{"compound": "strontium palladium silicide Sr4Pd4Si", "space_group": "P42/n", "method": "r2SCAN", "interband contribution to ε2 at 0.5 eV": 52, "interband contribution to ε2 at 0.75 eV": 44, "interband contribution to ε2 at 1 eV": 28, "interband contribution to ε2 at 1.25 eV": 22, "interband contribution to ε2 at 1.5 eV": 16, "interband contribution to ε2 at 2 eV": 10}
{"compound": "intermetallic CaPd9Bi2", "space_group": "P4/mmm", "method": "r2SCAN", "interband contribution to ε2 at 3 eV": 12, "interband contribution to ε2 at 5 eV": 6.2}
{"compound": "CoB (cobalt monoboride)", "space_group": "Cmcm", "method": "r2SCAN", "interband contribution to ε2 at 3 eV": 15, "interband contribution to ε2 at 5 eV": 9.3}
{"compound": "Sc4Ni2GaGe4", "space_group": "C2/m", "method": "r2SCAN", "interband contribution to ε2 at 0.5 eV": 47, "interband contribution to ε2 at 0.75 eV": 26, "interband contribution to ε2 at 1 eV": 29, "interband contribution to ε2 at 1.25 eV": 29, "interband contribution to ε2 at 1.5 eV": 24, "interband contribution to ε2 at 2 eV": 21}
{"compound": "intermetallic LaPd2", "space_group": "Cmcm", "method": "r2SCAN", "interband contribution to ε2 at 3 eV": 15, "interband contribution to ε2 at 5 eV": 9.5}
{"compound": "nickel iridium germanide Ni9IrGe2", "space_group": "P4/mmm", "method": "r2SCAN", "interband contribution to ε2 at 3 eV": 13, "interband contribution to ε2 at 5 eV": 6.7}
{"compound": "Mg8IrBi2", "space_group": "C2/m", "method": "r2SCAN", "interband contribution to ε2 at 3 eV": 16, "interband contribution to ε2 at 5 eV": 4.0}
{"compound": "intermetallic Cr2Co3Ir3", "space_group": "P-6m2", "method": "r2SCAN", "interband contribution to ε2 at 0.5 eV": 91, "interband contribution to ε2 at 0.75 eV": 47, "interband contribution to ε2 at 1 eV": 37, "interband contribution to ε2 at 1.25 eV": 37, "interband contribution to ε2 at 1.5 eV": 47, "interband contribution to ε2 at 2 eV": 45}
{"compound": "Ag3HfS4", "space_group": "P-43m", "method": "r²SCAN+rVV10", "interband contribution to ε2 at 0.5 eV": 3.7, "interband contribution to ε2 at 0.75 eV": 0.07, "interband contribution to ε2 at 1 eV": 0.01, "interband contribution to ε2 at 1.25 eV": 1.0, "interband contribution to ε2 at 1.5 eV": 2.7, "interband contribution to ε2 at 2 eV": 0.27}
{"compound": "intermetallic LaMg4Ni2", "space_group": "Cmmm", "method": "r2SCAN", "interband contribution to ε2 at 3 eV": 8.6, "interband contribution to ε2 at 5 eV": 3.3}
{"compound": "vanadium manganese arsenide VMn2As", "space_group": "Fm-3m", "method": "r2SCAN", "interband contribution to ε2 at 3 eV": 15, "interband contribution to ε2 at 5 eV": 12}
{"compound": "intermetallic Zr2AuGa2", "space_group": "C2/m", "method": "r2SCAN", "interband contribution to ε2 at 3 eV": 13, "interband contribution to ε2 at 5 eV": 11}
{"compound": "Mg2ZrNi", "space_group": "P4mm", "method": "r2SCAN", "interband contribution to ε2 at 3 eV": 17, "interband contribution to ε2 at 5 eV": 5.7}
{"compound": "palladium telluride Pd5Te", "space_group": "C2/m", "method": "r2SCAN", "interband contribution to ε2 at 0.5 eV": 58, "interband contribution to ε2 at 0.75 eV": 40, "interband contribution to ε2 at 1 eV": 39, "interband contribution to ε2 at 1.25 eV": 31, "interband contribution to ε2 at 1.5 eV": 26, "interband contribution to ε2 at 2 eV": 18}
{"compound": "intermetallic CaScBi", "space_group": "I4/mmm", "method": "r²SCAN+rVV10", "interband contribution to ε2 at 0.5 eV": 9.1, "interband contribution to ε2 at 0.75 eV": 7.2, "interband contribution to ε2 at 1 eV": 8.0, "interband contribution to ε2 at 1.25 eV": 8.3, "interband contribution to ε2 at 1.5 eV": 7.9, "interband contribution to ε2 at 2 eV": 4.9}
{"compound": "potassium indium germanide KInGe", "space_group": "P4/nmm", "method": "r2SCAN", "interband contribution to ε2 at 0.5 eV": 2.4, "interband contribution to ε2 at 0.75 eV": 2.7, "interband contribution to ε2 at 1 eV": 3.9, "interband contribution to ε2 at 1.25 eV": 3.4, "interband contribution to ε2 at 1.5 eV": 5.4, "interband contribution to ε2 at 2 eV": 20}
{"compound": "Sc4MgRh2", "space_group": "R-3m", "method": "r2SCAN", "interband contribution to ε2 at 0.5 eV": 43, "interband contribution to ε2 at 0.75 eV": 36, "interband contribution to ε2 at 1 eV": 24, "interband contribution to ε2 at 1.25 eV": 18, "interband contribution to ε2 at 1.5 eV": 16, "interband contribution to ε2 at 2 eV": 12}
{"compound": "sodium niobium boride NaNbB4", "space_group": "P6/mmm", "method": "r2SCAN", "interband contribution to ε2 at 0.5 eV": 18, "interband contribution to ε2 at 0.75 eV": 16, "interband contribution to ε2 at 1 eV": 14, "interband contribution to ε2 at 1.25 eV": 15, "interband contribution to ε2 at 1.5 eV": 15, "interband contribution to ε2 at 2 eV": 15}
{"compound": "intermetallic Ca2Ag2Ga", "space_group": "C2/m", "method": "r2SCAN", "interband contribution to ε2 at 3 eV": 5.1, "interband contribution to ε2 at 5 eV": 4.1}
{"compound": "intermetallic TiRh4Zn3", "space_group": "I4/mmm", "method": "r2SCAN", "interband contribution to ε2 at 0.5 eV": 30, "interband contribution to ε2 at 0.75 eV": 37, "interband contribution to ε2 at 1 eV": 33, "interband contribution to ε2 at 1.25 eV": 29, "interband contribution to ε2 at 1.5 eV": 26, "interband contribution to ε2 at 2 eV": 24}
{"compound": "Pd5SiBi", "space_group": "P4/mmm", "method": "r2SCAN", "interband contribution to ε2 at 0.5 eV": 68, "interband contribution to ε2 at 0.75 eV": 50, "interband contribution to ε2 at 1 eV": 42, "interband contribution to ε2 at 1.25 eV": 34, "interband contribution to ε2 at 1.5 eV": 30, "interband contribution to ε2 at 2 eV": 21}
{"compound": "Hf2GaAl", "space_group": "Amm2", "method": "r2SCAN", "interband contribution to ε2 at 0.5 eV": 28, "interband contribution to ε2 at 0.75 eV": 20, "interband contribution to ε2 at 1 eV": 18, "interband contribution to ε2 at 1.25 eV": 16, "interband contribution to ε2 at 1.5 eV": 15, "interband contribution to ε2 at 2 eV": 15}
{"compound": "intermetallic HfZr2", "space_group": "Cmcm", "method": "r2SCAN", "interband contribution to ε2 at 3 eV": 17, "interband contribution to ε2 at 5 eV": 7.7}
{"compound": "In5GaBi2", "space_group": "Pbam", "method": "r²SCAN+rVV10", "interband contribution to ε2 at 3 eV": 8.9, "interband contribution to ε2 at 5 eV": 1.7}